Simulation summary

1. ZrSiO4 (space group I41/amd), La on Zr's site next to interstitial H, charge -1, spin 1/2, about C1 symmetry, nucleus: O with 1 Si at 1.61 Å and 2 Zr at 2.20 to 2.22 Å, 2.22 Å from the atom with the most spin: r2SCAN on HSE06 geometries (remark: this charge is never the stable one; in a test radical the isotropic part was over 25% off the all-electron value) isotropic ¹⁷O hyperfine coupling a 2.28 MHz, axial ¹⁷O hyperfine coupling b (A∥ = a + 2b) -0.95 MHz